First-principles data

With r2SCAN shifted to the HSE06 gap, we obtain for BiCaO6SrY (P-1, #2) a threshold energy for direct absorption of 1 per micrometer of 4.17 eV, a calculated onset energy in excess of the band gap Eg of 0.35 eV, a threshold energy for direct absorption of 10 per micrometer of 4.34 eV, an α_dir(589 nm) of 0.00 per μm and a theoretical maximum power conversion efficiency of a 0.5 μm thick solar cell from direct absorption of 0.0 %. With r2SCAN+U shifted to the HSE06 gap, we obtain for Bi2FeGaO6 (P1, #1) a threshold energy for direct absorption of 1 per micrometer of 3.61 eV, a calculated onset energy in excess of the band gap Eg of 0.35 eV, a threshold energy for direct absorption of 10 per micrometer of 3.87 eV, an α_dir(589 nm) of 0.00 per μm and a theoretical maximum power conversion efficiency of a 0.5 μm thick solar cell from direct absorption of 0.8 %. With r2SCAN+U shifted to the HSE06 gap, we obtain for CrMgO12P3Ti (R3c, #161) a threshold energy for direct absorption of 1 per micrometer of 3.93 eV, a calculated onset energy in excess of the band gap Eg of 0.12 eV, a threshold energy for direct absorption of 10 per micrometer of 4.38 eV, an α_dir(589 nm) of 0.00 per μm and a theoretical maximum power conversion efficiency of a 0.5 μm thick solar cell from direct absorption of 0.1 %. Calculations on orthorhombic As2Cu4O9 with r2SCAN shifted to the HSE06 gap yield a threshold energy for direct absorption of 1 per micrometer of 3.49 eV, a calculated onset energy in excess of the band gap Eg of 0.05 eV, a threshold energy for direct absorption of 10 per micrometer of 3.56 eV, an α_dir(589 nm) of 0.00 per μm and a theoretical maximum power conversion efficiency of a 0.5 μm thick solar cell from direct absorption of 1.3 %. Calculations on GaO5PaSr (C2/c, #15) with r2SCAN shifted to the HSE06 gap+SOC yield a threshold energy for direct absorption of 1 per micrometer of 5.42 eV, a calculated onset energy in excess of the band gap Eg of 0.30 eV, a threshold energy for direct absorption of 10 per micrometer of 6.13 eV, an α_dir(589 nm) of 0.00 per μm and a theoretical maximum power conversion efficiency of a 0.5 μm thick solar cell from direct absorption of 0.0 %. With r2SCAN+rVV10 shifted to the HSE06 gap, we obtain for CsKS2SiTe (C2/m, #12) a threshold energy for direct absorption of 1 per micrometer of 3.31 eV, a calculated onset energy in excess of the band gap Eg of 0.42 eV, a threshold energy for direct absorption of 10 per micrometer of 4.08 eV, an α_dir(589 nm) of 0.00 per μm and a theoretical maximum power conversion efficiency of a 0.5 μm thick solar cell from direct absorption of 1.9 %. Calculations on C14H12O3 (P-1) with r2SCAN+rVV10 shifted to the HSE06 gap yield a threshold energy for direct absorption of 1 per micrometer of 3.93 eV, a calculated onset energy in excess of the band gap Eg of 0.04 eV, a threshold energy for direct absorption of 10 per micrometer of 4.22 eV, an α_dir(589 nm) of 0.00 per μm and a theoretical maximum power conversion efficiency of a 0.5 μm thick solar cell from direct absorption of 0.1 %. With r2SCAN+rVV10 shifted to the HSE06 gap, we obtain for C12H18N2O2 (C2/c) a threshold energy for direct absorption of 1 per micrometer of 4.25 eV, a calculated onset energy in excess of the band gap Eg of 0.04 eV, a threshold energy for direct absorption of 10 per micrometer of 4.27 eV, an α_dir(589 nm) of 0.00 per μm and a theoretical maximum power conversion efficiency of a 0.5 μm thick solar cell from direct absorption of 0.0 %. With r2SCAN+rVV10 shifted to the HSE06 gap, we obtain for C13H14N2O6S (P-1, #2) a threshold energy for direct absorption of 1 per micrometer of 4.40 eV, a calculated onset energy in excess of the band gap Eg of 0.05 eV, a threshold energy for direct absorption of 10 per micrometer of 4.51 eV, an α_dir(589 nm) of 0.00 per μm and a theoretical maximum power conversion efficiency of a 0.5 μm thick solar cell from direct absorption of 0.0 %. Calculations on FNbO3Tl2 (I4mm, #107) with r2SCAN+rVV10 shifted to the HSE06 gap yield a threshold energy for direct absorption of 1 per micrometer of 3.75 eV, a calculated onset energy in excess of the band gap Eg of 0.95 eV, a threshold energy for direct absorption of 10 per micrometer of 4.02 eV, an α_dir(589 nm) of 0.00 per μm and a theoretical maximum power conversion efficiency of a 0.5 μm thick solar cell from direct absorption of 0.4 %. With r2SCAN shifted to the HSE06 gap, we obtain for C2FLuNa2O6 (C2/c, #15) a threshold energy for direct absorption of 1 per micrometer of 6.96 eV, a calculated onset energy in excess of the band gap Eg of 0.14 eV, a threshold energy for direct absorption of 10 per micrometer of 8.26 eV, an α_dir(589 nm) of 0.00 per μm and a theoretical maximum power conversion efficiency of a 0.5 μm thick solar cell from direct absorption of 0.0 %. Calculations on BiCl6Na3 (R-3, #148) with r2SCAN shifted to the HSE06 gap+SOC yield a threshold energy for direct absorption of 1 per micrometer of 4.03 eV, a calculated onset energy in excess of the band gap Eg of 0.19 eV, a threshold energy for direct absorption of 10 per micrometer of 4.03 eV, an α_dir(589 nm) of 0.00 per μm and a theoretical maximum power conversion efficiency of a 0.5 μm thick solar cell from direct absorption of 0.0 %. Calculations on C8H10Cl3PTi (P-1) with r2SCAN+rVV10 shifted to the HSE06 gap yield a threshold energy for direct absorption of 1 per micrometer of 3.18 eV, a calculated onset energy in excess of the band gap Eg of 0.02 eV, a threshold energy for direct absorption of 10 per micrometer of 3.62 eV, an α_dir(589 nm) of 0.00 per μm and a theoretical maximum power conversion efficiency of a 0.5 μm thick solar cell from direct absorption of 2.9 %. With r2SCAN shifted to the HSE06 gap, we obtain for La2OS2 (P2_1/c, #14) a threshold energy for direct absorption of 1 per micrometer of 3.44 eV, a calculated onset energy in excess of the band gap Eg of 0.12 eV, a threshold energy for direct absorption of 10 per micrometer of 3.99 eV, an α_dir(589 nm) of 0.00 per μm and a theoretical maximum power conversion efficiency of a 0.5 μm thick solar cell from direct absorption of 1.4 %. Calculations on F6LiRbSi (P312, #149) with r2SCAN shifted to the HSE06 gap yield a threshold energy for direct absorption of 1 per micrometer of 9.87 eV, a calculated onset energy in excess of the band gap Eg of 0.55 eV, a threshold energy for direct absorption of 10 per micrometer of 10.56 eV, an α_dir(589 nm) of 0.00 per μm and a theoretical maximum power conversion efficiency of a 0.5 μm thick solar cell from direct absorption of 0.0 %. With r2SCAN+rVV10 shifted to the HSE06 gap, we obtain for C14H20N4S (P2_1, #4) a threshold energy for direct absorption of 1 per micrometer of 2.87 eV, a calculated onset energy in excess of the band gap Eg of 0.03 eV, a threshold energy for direct absorption of 10 per micrometer of 2.89 eV, an α_dir(589 nm) of 0.00 per μm and a theoretical maximum power conversion efficiency of a 0.5 μm thick solar cell from direct absorption of 5.3 %. With r2SCAN shifted to the HSE06 gap, we obtain for TiNb2O7 (P1) a threshold energy for direct absorption of 1 per micrometer of 4.09 eV, a calculated onset energy in excess of the band gap Eg of 0.45 eV, a threshold energy for direct absorption of 10 per micrometer of 4.60 eV, an α_dir(589 nm) of 0.00 per μm and a theoretical maximum power conversion efficiency of a 0.5 μm thick solar cell from direct absorption of 0.0 %. With r2SCAN+U shifted to the HSE06 gap, we obtain for Mn(SeO3)2 (P21/c) a threshold energy for direct absorption of 1 per micrometer of 3.33 eV, a calculated onset energy in excess of the band gap Eg of 0.30 eV, a threshold energy for direct absorption of 10 per micrometer of 3.76 eV, an α_dir(589 nm) of 0.00 per μm and a theoretical maximum power conversion efficiency of a 0.5 μm thick solar cell from direct absorption of 2.1 %. Calculations on PbCu3V2O8Cl2 (Ibam) with r2SCAN shifted to the HSE06 gap yield a threshold energy for direct absorption of 1 per micrometer of 2.99 eV, a calculated onset energy in excess of the band gap Eg of 0.22 eV, a threshold energy for direct absorption of 10 per micrometer of 3.42 eV, an α_dir(589 nm) of 0.00 per μm and a theoretical maximum power conversion efficiency of a 0.5 μm thick solar cell from direct absorption of 4.5 %. Calculations on Ac2PbS4 (I-42d, #122) with r2SCAN+rVV10 shifted to the HSE06 gap yield a threshold energy for direct absorption of 1 per micrometer of 3.20 eV, a calculated onset energy in excess of the band gap Eg of 0.27 eV, a threshold energy for direct absorption of 10 per micrometer of 3.72 eV, an α_dir(589 nm) of 0.00 per μm and a theoretical maximum power conversion efficiency of a 0.5 μm thick solar cell from direct absorption of 2.4 %. With r2SCAN+rVV10 shifted to the HSE06 gap, we obtain for AuBiCl6 (P-1, #2) a threshold energy for direct absorption of 1 per micrometer of 2.90 eV, a calculated onset energy in excess of the band gap Eg of 0.16 eV, a threshold energy for direct absorption of 10 per micrometer of 3.26 eV, an α_dir(589 nm) of 0.00 per μm and a theoretical maximum power conversion efficiency of a 0.5 μm thick solar cell from direct absorption of 6.1 %. With r2SCAN shifted to the HSE06 gap, we obtain for CFN2Y (Cmcm, #63) a threshold energy for direct absorption of 1 per micrometer of 4.97 eV, a calculated onset energy in excess of the band gap Eg of 0.89 eV, a threshold energy for direct absorption of 10 per micrometer of 5.50 eV, an α_dir(589 nm) of 0.00 per μm and a theoretical maximum power conversion efficiency of a 0.5 μm thick solar cell from direct absorption of 0.0 %. With r2SCAN+U shifted to the HSE06 gap, we obtain for CaFeO10Si4 (P4/ncc, #130) a threshold energy for direct absorption of 1 per micrometer of 5.14 eV, a calculated onset energy in excess of the band gap Eg of 0.83 eV, a threshold energy for direct absorption of 10 per micrometer of 6.57 eV, an α_dir(589 nm) of 0.00 per μm and a theoretical maximum power conversion efficiency of a 0.5 μm thick solar cell from direct absorption of 0.0 %. With r2SCAN shifted to the HSE06 gap, we obtain for Gd6MgS14Si2 (P3, #143) a threshold energy for direct absorption of 1 per micrometer of 3.17 eV, a calculated onset energy in excess of the band gap Eg of 0.24 eV, a threshold energy for direct absorption of 10 per micrometer of 3.45 eV, an α_dir(589 nm) of 0.00 per μm and a theoretical maximum power conversion efficiency of a 0.5 μm thick solar cell from direct absorption of 2.7 %. With r2SCAN shifted to the HSE06 gap, we obtain for F5GaGe (Immm, #71) a threshold energy for direct absorption of 1 per micrometer of 5.74 eV, a calculated onset energy in excess of the band gap Eg of 1.11 eV, a threshold energy for direct absorption of 10 per micrometer of 5.76 eV, an α_dir(589 nm) of 0.00 per μm and a theoretical maximum power conversion efficiency of a 0.5 μm thick solar cell from direct absorption of 0.0 %. Calculations on CuZnPdF6 (P-31c) with r2SCAN shifted to the HSE06 gap yield a threshold energy for direct absorption of 1 per micrometer of 3.79 eV, a calculated onset energy in excess of the band gap Eg of 0.58 eV, a threshold energy for direct absorption of 10 per micrometer of 4.68 eV, an α_dir(589 nm) of 0.00 per μm and a theoretical maximum power conversion efficiency of a 0.5 μm thick solar cell from direct absorption of 0.3 %. With r2SCAN shifted to the HSE06 gap, we obtain for LaMg2N4Ta (Pmn2_1, #31) a threshold energy for direct absorption of 1 per micrometer of 4.16 eV, a calculated onset energy in excess of the band gap Eg of 0.73 eV, a threshold energy for direct absorption of 10 per micrometer of 4.47 eV, an α_dir(589 nm) of 0.00 per μm and a theoretical maximum power conversion efficiency of a 0.5 μm thick solar cell from direct absorption of 0.0 %. With r2SCAN+rVV10 shifted to the HSE06 gap, we obtain for Rb3BrClF (P21/m) a threshold energy for direct absorption of 1 per micrometer of 5.96 eV, a calculated onset energy in excess of the band gap Eg of 0.06 eV, a threshold energy for direct absorption of 10 per micrometer of 6.90 eV, an α_dir(589 nm) of 0.00 per μm and a theoretical maximum power conversion efficiency of a 0.5 μm thick solar cell from direct absorption of 0.0 %. Calculations on Cs4AtBr3 (Cmmm) with r2SCAN+rVV10 shifted to the HSE06 gap yield a threshold energy for direct absorption of 1 per micrometer of 4.77 eV, a calculated onset energy in excess of the band gap Eg of 0.18 eV, a threshold energy for direct absorption of 10 per micrometer of 5.44 eV, an α_dir(589 nm) of 0.00 per μm and a theoretical maximum power conversion efficiency of a 0.5 μm thick solar cell from direct absorption of 0.0 %. With r2SCAN+rVV10 shifted to the HSE06 gap, we obtain for C22H26N4O4 (P-1, #2) a threshold energy for direct absorption of 1 per micrometer of 5.31 eV, a calculated onset energy in excess of the band gap Eg of 0.09 eV, a threshold energy for direct absorption of 10 per micrometer of 5.57 eV, an α_dir(589 nm) of 0.00 per μm and a theoretical maximum power conversion efficiency of a 0.5 μm thick solar cell from direct absorption of 0.0 %. With r2SCAN shifted to the HSE06 gap, we obtain for LuAg2ScO4 (P-3m1) a threshold energy for direct absorption of 1 per micrometer of 4.65 eV, a calculated onset energy in excess of the band gap Eg of 1.11 eV, a threshold energy for direct absorption of 10 per micrometer of 4.71 eV, an α_dir(589 nm) of 0.00 per μm and a theoretical maximum power conversion efficiency of a 0.5 μm thick solar cell from direct absorption of 0.0 %. Calculations on Bi3NaO10P2 (P1, #1) with r2SCAN shifted to the HSE06 gap+SOC yield a threshold energy for direct absorption of 1 per micrometer of 4.11 eV, a calculated onset energy in excess of the band gap Eg of 0.06 eV, a threshold energy for direct absorption of 10 per micrometer of 4.67 eV, an α_dir(589 nm) of 0.00 per μm and a theoretical maximum power conversion efficiency of a 0.5 μm thick solar cell from direct absorption of 0.0 %.